Simulation summary

Q: What does r2SCAN+rVV10 give for bis(diethylamino)silane adsorbed on a full inhibitor layer of (dimethylamino)trimethylsilane (bound by SiMe3(NMe2) → SiC5H14N* + ½ H2; 2.0 per nm²) on bare W(110) (1.48 nm² cell) (remark: it binds more strongly between the inhibitors)?
A: The nearest-neighbour distance from the molecule's Si to inhibitor H is 2.98 angstrom, the elevation of the precursor's Si above the highest non-hydrogen atom of the undisturbed layer is 1.3 angstrom and the adsorbate net charge from Bader analysis is -0.01 e.

Q: What does r2SCAN+rVV10 give for (diisopropylamino)silane adsorbed on a full inhibitor layer of butanethiol (bound by BuSH → C4H9S* + ½ H2; 5.7 per nm²) on Ru (0001), bare (A = 1.57 nm² per cell)?
A: The nearest-neighbour distance from the molecule's Si to inhibitor H is 2.99 angstrom, the elevation of the precursor's Si above the highest non-hydrogen atom of the undisturbed layer is 2.0 angstrom and the adsorbate net charge from Bader analysis is 0.02 e.